Calculated properties

Within DFT-r2SCAN, an O atom (neighbours Zn at 1.93 Å (which has 4 O), Zn at 1.93 Å (4 O), Zn at 1.93 Å (4 O); 3.76 Å from the defect) at an O vacancy holding one H (charge +1; as H on metal; the missing O was bonded to 1 Ga and 2 Zn; nearest metals Ga at 1.7 Å, Zn at 1.9 Å, Zn at 2.1 Å, Ga at 3.2 Å and Zn at 3.2 Å) in amorphous Ga-Zn-O with Ga:Zn = 1:5 (remark: not checked against measurements; a learned potential made the glass; without the cell's charged background, about 0.2 eV higher per unit of positive charge; with the core hole its sign may differ) is found to have an O 1s binding energy shift without final-state effects, relative to the O average in the defect-free film of -0.41 eV and a change in the atom's initial-state O 1s binding energy on introducing the defect of -0.48 eV.